o-hafnium oxide in Pca2_1, point defect La_Hf, overall spin moment 3 μB when the defect charge is +2, 2 μB when it is +1 by DD-r2SCAN (remark: the same atoms are lower as another defect; the spin is unsure; such values missed their lab check) => effective phonon energy (charge +2, along the +2/+1 configuration coordinate) 29 meV, relaxation energy (charge +1, from the geometry of charge +2) 1.56 eV, Huang Rhys factor (charge +1, from the geometry of charge +2) 44, effective phonon energy (charge +1, along the +2/+1 configuration coordinate) 31 meV, emission width at 0 K (electron capture at charge +2) 0.63 eV
wurtzite GaN in P63mc, Zn on Ga's site next to a vacancy of N, net spin 1 μB at charge +1 and 0 μB at charge 0 by DFT (r2SCAN) (remark: one charge is never the lowest (negative U); such values missed their lab check) => effective phonon energy (charge +1, along the +1/0 configuration coordinate) 20 meV, relaxation energy (charge 0, from the geometry of charge +1) 0.87 eV, Huang Rhys factor (charge 0, from the geometry of charge +1) 32, effective phonon energy (charge 0, along the +1/0 configuration coordinate) 24 meV, emission width at 0 K (electron capture at charge +1) 0.40 eV
m-zirconia, point defect Sr_Zr, M_tot = 2 μ_B at q = +2, M_tot = 1 μ_B at q = +1, metastable state at q = +1 by DD-r2SCAN (remark: the same atoms are lower as another defect; such values missed their lab check) => effective phonon energy (charge +2, along the +2/+1 configuration coordinate) 34 meV, relaxation energy (charge +1, from the geometry of charge +2) 1.42 eV, Huang Rhys factor (charge +1, from the geometry of charge +2) 35, effective phonon energy (charge +1, along the +2/+1 configuration coordinate) 36 meV, emission width at 0 K (electron capture at charge +2) 0.60 eV
IGZO in P2/m, F_i–Mg_Zn, ordered cations, spin moment of 2 μB in the +1 charge state and 1 μB in the 0 charge state, with the 0 state in a metastable geometry by hybrid DFT (HSE06) (remark: the same atoms are lower as another defect; the spin is unsure; such values missed their lab check) => effective phonon energy (charge +1, along the +1/0 configuration coordinate) 24 meV, relaxation energy (charge 0, from the geometry of charge +1) 1.44 eV, Huang Rhys factor (charge 0, from the geometry of charge +1) 44, effective phonon energy (charge 0, along the +1/0 configuration coordinate) 29 meV
hexagonal La2O3 in P-3m1, Sr on La's site, net spin 1 μB at charge 0 and 0 μB at charge -1 by DD-r2SCAN (remark: the same atoms are lower as another defect; such values missed their lab check) => effective phonon energy (charge 0, along the 0/-1 configuration coordinate) 22 meV, relaxation energy (charge -1, from the geometry of charge 0) 1.11 eV, Huang Rhys factor (charge -1, from the geometry of charge 0) 39, effective phonon energy (charge -1, along the 0/-1 configuration coordinate) 23 meV, emission width at 0 K (electron capture at charge 0) 0.46 eV
β-Si3N4 in P63/m, Al on Si's site next to a vacancy of N, on the N site with 3 Si neighbours at a mean 1.73 Å, net spin 1 μB at charge +1 and 0 μB at charge 0 by DD-r2SCAN (remark: one charge is never the lowest (negative U); such values missed their lab check) => effective phonon energy (charge +1, along the +1/0 configuration coordinate) 33 meV, relaxation energy (charge 0, from the geometry of charge +1) 1.74 eV, Huang Rhys factor (charge 0, from the geometry of charge +1) 38, effective phonon energy (charge 0, along the +1/0 configuration coordinate) 42 meV, emission width at 0 K (electron capture at charge +1) 0.67 eV
germanium, Al_Ge–Al_Ge, overall spin moment 1 μB when the defect charge is -1, 0 μB when it is -2 by DD-r2SCAN (remark: the pair isn't bound at some charges; such values missed their lab check) => effective phonon energy (charge -1, along the -1/-2 configuration coordinate) 17 meV, relaxation energy (charge -2, from the geometry of charge -1) 0.14 eV, Huang Rhys factor (charge -2, from the geometry of charge -1) 7.0, effective phonon energy (charge -2, along the -1/-2 configuration coordinate) 21 meV, emission width at 0 K (electron capture at charge -1) 0.13 eV